Simulation summary

Crystal	System	Functional	Remark	Quadrupole coupling C_Q of ¹⁷O [MHz]	Field-gradient asymmetry η
InGaZnO4 in the amorphous state	O atom (bonded to 1 In and 3 Zn at 1.95 to 2.08 Å), defect-free, quenched sample 5	DFT-r2SCAN	such values missed their lab check; a learned potential made the glass; the sign means little, as η is near 1	2.23	0.99